DFT results

Q: What does transition-state theory on rev-vdW-DF2//r2SCAN+rVV10 give for (cyclopentadienyl)tris(dimethylamido)hafnium adsorbed on a full inhibitor layer of trimethoxy(phenyl)silane (bound by SiPh(OMe)3 → SiC9H13O3* + ½ H2; 1.3 per nm²) on pristine W(110) (1.48 nm² cell, gas at 10 Pa) (remark: not checked against measurements; with estimated vibrations)?
A: The log10 of the fractional coverage of physisorbed or chemisorbed intact molecules in equilibrium with the gas at 250 °C, not counting reactions is -6.2.

Task: estimate the r2SCAN+rVV10 result for t-phase HfO2 (P42/nmc) with 6.25% Y (cation-site basis) and 1.56% compensating O vacancies (O-site basis) (clamped to the polar phase's (111) plane at +2% biaxial strain, in its own lowest orientation, one quasi-random Hf30Y2O63 cell) (remark: the tetragonal cell is distorted, and is tetragonal only on average).
Answer: effective CN of Y 7.5, d_mean(Y), bond length 2.324 Å, effective CN of Hf 6.5, d_mean(Hf), bond length 2.133 Å, effective CN of O 3.4 and d_mean(O), bond length 2.143 Å

Task: estimate the transition-state theory with Eckart tunneling on PW6B95-D3(BJ)//ωB97X-D3(BJ) result for the gas-phase reaction Al(CH3CH(CH3)O)(CH3)2 + Si(NH2)4 → Al(CH3CH(CH3)O)(CH3)(NH2) + Si(CH3)(NH2)3 (second reactant: a molecular model of an amino group; surface modeled: silicon nitride) (remark: not checked against measurements; the pair has a much lower bound form, so the molecule may stay on the site instead; another of the model's groups binds in the highest saddle, which may lie too low).
Answer: log10 of the high-pressure-limit rate constant (cm³ molecule⁻¹ s⁻¹) at 100 °C -20.9, log10 of the high-pressure-limit rate constant (cm³ molecule⁻¹ s⁻¹) at 200 °C -20.2, log10 of the high-pressure-limit rate constant (cm³ molecule⁻¹ s⁻¹) at 300 °C -19.7 and log10 of the high-pressure-limit rate constant (cm³ molecule⁻¹ s⁻¹) at 400 °C -19.4

Task: estimate the transition-state theory on r2SCAN+rVV10 result for the reaction O-H* + Ru(EtCp)2 → O-Ru(EtCp)* + EtCpH (Ru(EtCp)2 = bis(ethylcyclopentadienyl)ruthenium) at a full inhibitor layer of bis(dimethylamino)dimethylsilane (bound by SiMe2(NMe2)2 + H* → SiC4H12N* + C2H7N; 3.1 per nm²) on amorphous Ta2O5 with 4.7×10¹⁴ OH/cm² (1.27 nm² cell, gas at 10 Pa) (remark: not checked against measurements; from a constrained structure, not a true saddle; one patch of a glass that a learned potential made; the final products' energy is unknown; the slab has a lower form; with estimated vibrations).
Answer: log10 of net reaction events per site per second at 150 °C, disregarding competing reactions -70.6, log10 of net reaction events per site per second at 250 °C, disregarding competing reactions -57.5 and log10 of net reaction events per site per second at 350 °C, disregarding competing reactions -48.7

Task: estimate the PBE0-D3(BJ)//ωB97X-D3(BJ) result for the ionizing collision of an electron with a free ReO3 molecule producing ReO2 + O⁺ + 2e (remark: not checked against measurements).
Answer: minimum energy thermochemically required for the reaction at 0 K 20.21 eV

Task: estimate the scalar-relativistic r2SCAN result for a neutral Sn atom interacting with a neutral Tl atom in vacuum (lowest electronic state found, relative to the separate atoms) (remark: not checked against measurements; lacks spin-orbit coupling, which matters here).
Answer: pair interaction energy at an interatomic distance of 2 Å 3.546 eV, pair interaction energy at an interatomic distance of 2.2 Å 0.427 eV, pair interaction energy at an interatomic distance of 2.4 Å -1.182 eV and pair interaction energy at an interatomic distance of 2.6 Å -1.872 eV

Task: estimate the DFT-PBEsol result for fcc Cu bicrystal with an asymmetric 52.2° Σ75 boundary (3 -4 0)∥(2 -11 10) and interstitial S at the boundary (site ranked 1 of 62 from the most stable by a learned potential, 1.04 solute atoms per nm²) (remark: not checked against measurements; the solute changed the boundary's structure).
Answer: segregation energy relative to the most stable bulk Cu site (negative = bound) -1.04 eV

Q: What does ωB97X-D3(BJ) give for the gas-phase formation of SiCl4 and H2 from SiHCl3 and HCl by protonolysis?
A: The ΔS_rxn at 298 K and 1 bar is -39.1 J/(mol K) and the ZPE contribution to the enthalpy of reaction is -9.6 kJ/mol.

Q: What does r2SCAN+rVV10 give for a free-standing (100) film of 5 cation layers cut from cubic (fluorite, Fm-3m) CeO2 (bare) (remark: not checked against measurements)?
A: The tensile (+) or compressive (−) surface stress along the cell's 5.43 Å axis is 1.32 N/m, the tension-positive surface stress at right angles to the cell's 5.43 Å side is 1.32 N/m and the magnitude of the surface shear stress along the 5.43 Å cell edge is 0.00 N/m.

Task: estimate the r2SCAN+rVV10 on rescaled rev-vdW-DF2 geometries result for out-diffusion of hydrogen at the (111) face of rhodium (1.8 H atoms/nm², from its most stable site 2.15 to 4.3 Å deep to that up to 2.15 Å deep) (remark: the slab may have a lower magnetic state).
Answer: overall electronic energy barrier (w/o ZPVE) 0.47 eV

Q: What does PBE0-D3(BJ) give for the gas-phase reaction AlH(CH3)F → Al(CH3) + HF (remark: not checked against measurements)?
A: The ΔH_r(T = 298 K) is 290.2 kJ/mol and the entropy of reaction at 298 K and 1 bar is 115 J/(mol K).

Q: What does HSE06 on r2SCAN+rVV10 geometries give for rock-salt GaN co-doped with 4.17 at.% Ca and 4.17 at.% Hf (cation basis) (stress-free, one quasi-random Ga44Ca2Hf2N48 cell) (remark: this method missed its lab check)?
A: The computed VBM–CBM gap (counting any defect levels) is 1.90 eV.